{"compound": "Cs2RbMnO4(100) slab", "space_group": "No. 44", "system": "9.4 Å film", "method": "r²SCAN+rVV10", "magnetic moment [μB per atom]": 0.2}
{"compound": "Sc5In2Al(100) slab", "space_group": "No. 139", "system": "11.1 Å film", "method": "r²SCAN", "work function [eV]": 3.6}
{"compound": "NbPdZn2", "space_group": "P4/mmm", "system": "(110) surface, 4.1 Å film", "method": "r²SCAN", "remark": "doubtful", "density of states within about 0.2 eV of the Fermi level [states/eV per atom]": 0.626}
{"compound": "UAgCu4", "space_group": "No. 216", "system": "Hf-for-U substitution, 1 in 4", "method": "MS-B86bl", "remark": "not the ground state", "density of states within about 0.4 eV of the Fermi level [states/eV per atom]": 1.012, "spin polarisation near the Fermi level [%]": 61.93, "net spin moment of the cell [μB]": 4.759, "largest spin moment on one atom [μB]": 1.671}
{"compound": "In6PAs4Sb", "space_group": "No. 156", "system": "neutral vacant As site (site 2 of 4), 36-atom cell", "method": "r²SCAN", "mean outward shift of the defect site's first shell of neighbours [Å]": -0.328, "largest shift of a host atom [Å]": 0.354}
{"compound": "Mg2YPd(001) slab", "space_group": "No. 63", "system": "16.5 Å film", "method": "r²SCAN", "mean distance to the nearest neighbour [Å]": 2.788, "distance between the film's outermost nuclei [Å]": 15.52, "shortest distance between two atoms [Å]": 2.670}
{"compound": "Ta3NbV(100) slab", "space_group": "No. 12", "system": "19.8 Å film", "method": "r²SCAN", "mean distance to the nearest neighbour [Å]": 2.711, "distance between the film's outermost nuclei [Å]": 18.50, "shortest distance between two atoms [Å]": 2.605}
{"compound": "KAsF6", "space_group": "R-3m", "system": "(11-20) surface, 15.0 Å film", "method": "GGA-PBEsol", "electron affinity [eV]": 4.2}
{"compound": "HfNb2Si2", "system": "film with its surfaces parallel to the (100) planes, about 10 Å thick (on the ordered crystal's own axes), with Zr for the outermost Nb", "method": "GGA-PBEsol", "work function [eV]": 3.7}
{"compound": "Cs2PbSn2Te4", "space_group": "No. 12", "method": "HSE03", "calculated smallest direct gap [eV]": 1.109}
{"compound": "RbNbAsO5Cl(100) slab", "space_group": "No. 129", "system": "6.7 Å film", "method": "r²SCAN", "ionization energy [eV]": 7.3}
{"compound": "L12 VCo3", "system": "Ir-for-Co substitution, 1 in 24", "method": "r²SCAN", "substitution energy [eV]": -0.6}
{"compound": "SrPdAgAs2", "space_group": "No. 129", "method": "PET-OMat-S (machine-learned potential)", "remark": "without LO-TO splitting", "highest zone-center phonon [cm⁻¹]": 203}
{"compound": "Heusler Co2MnGa", "system": "Sb-for-Ga substitution, 1 in 8", "method": "PBEsol+DMFT", "largest lasting moment of a d shell in the paramagnet [μB]": 3.368, "largest instantaneous moment of a d shell [μB]": 3.561}
{"compound": "La3PdAl3Si2", "space_group": "No. 157", "system": "neutral N interstitial defect, 27-atom cell, from the pure elements", "method": "GGA-PBEsol", "formation energy [eV]": -1.6}
{"compound": "GeP", "space_group": "R3m", "system": "sheet, 3 layers", "method": "GGA-PBEsol", "remark": "doubtful", "electron affinity [eV]": 4.7}
{"compound": "SnGeO4(001) slab", "space_group": "No. 12", "system": "22.3 Å film", "method": "HSE", "surface energy [J/m²]": 0.6}
{"compound": "V2AlC MAX phase", "space_group": "P63/mmc", "system": "Cu substituting for Al, 12.5% Cu", "method": "HISS", "density of states within about 0.4 eV of the Fermi level [states/eV per atom]": 0.406}
{"compound": "2H-niobium diselenide", "system": "Pt-for-Nb substitution, 1 in 8", "method": "rVV10", "lattice constant a [Å]": 3.483, "lattice constant c [Å]": 13.00, "mean distance from the doped site to its 6 nearest neighbours [Å]": 2.675, "change in volume per atom [%]": -1.171}
{"compound": "Ga7P3As4", "space_group": "Imm2", "system": "Be substituting for Ga (site 4 of 7), 1 in 14", "method": "mBEEF", "remark": "doubtful: it includes the strain energy of another functional's geometry", "substitution energy [eV]": 0.9}
{"compound": "In5AsSb4", "space_group": "No. 44", "method": "GGA-PBEsol", "remark": "without LO-TO splitting", "highest zone-center phonon [cm⁻¹]": 205}
{"compound": "MnFe3Co", "space_group": "Imm2", "method": "DFT-LDA", "magnetic moment [μB per atom]": 0.0}
{"compound": "Rb2WClI3Br2", "space_group": "No. 8", "method": "PET-MAD-S 1.6 (machine-learned potential)", "formation energy [eV per atom]": -1.2}
{"compound": "Y2Pt6Al", "space_group": "No. 12", "method": "r²SCAN-L", "density of states within about 0.2 eV of the Fermi level [states/eV per atom]": 0.433}
{"compound": "Hf2CN", "space_group": "No. 129", "method": "MS1", "density of states within about 0.2 eV of the Fermi level [states/eV per atom]": 0.179}
{"compound": "Ba2Bi2O7", "space_group": "No. 74", "system": "Sb-for-Bi substitution (site 1 of 2), 1 in 8", "method": "GGA-PBEsol", "remark": "doubtful: the average over energy may be far from the value at the Fermi level itself, and can even change the other way", "density of states within about 0.4 eV of the Fermi level [states/eV per atom]": 0.153}
{"compound": "Zr2B(11-20) slab", "space_group": "No. 160", "system": "7.9 Å film", "method": "r²SCAN", "remark": "doubtful: the cells may differ in a second way, such as a distortion that only some of them made, so their differences needn't come from the stated change", "density of states within about 0.2 eV of the Fermi level [states/eV per atom]": 1.009}
{"compound": "Zr2VS4Te2", "system": "2D slab", "method": "rMS-RPBEl", "density of states within about 0.4 eV of the Fermi level [states/eV per atom]": 0.325, "spin polarisation near the Fermi level [%]": 62.14, "largest spin moment on one atom [μB]": 1.572}
{"compound": "Pt6CuNi3Al6", "space_group": "No. 107", "method": "SOGGA11", "density of states within about 0.4 eV of the Fermi level [states/eV per atom]": 0.465}
{"compound": "Zr2PS2", "space_group": "No. 166", "system": "2D slab, 2 layers", "method": "DFT-LDA", "work function [eV]": 5.7}
{"compound": "InGa2As2Sb(010) slab", "space_group": "No. 8", "system": "8.4 Å film", "method": "HSE", "calculated band gap [eV]": 1.5}
{"compound": "CsH2N(110) slab", "space_group": "No. 11", "system": "9.6 Å film", "method": "HSE", "calculated band gap [eV]": 2.8}